Simulation summary

AlGa2Ca5 (space group I4/mcm) | r2SCAN | product of resistivity and electron mean free path along the least favourable axis 36.7 ×10⁻¹⁶ Ω m² | transport spin polarization Pt 15 %